DFT results

## gas-phase conversion of BBr3 to BBr2SCH3 via protonolysis by CH3SH with release of HBr
PW6B95-D3(BJ)//ωB97X-D3(BJ) results
remark: the same calculation in ωB97M-V missed its lab check on activation energies
ΔH‡ (298 K, singlet path, vs. separated reactants): 39.4 kJ mol⁻¹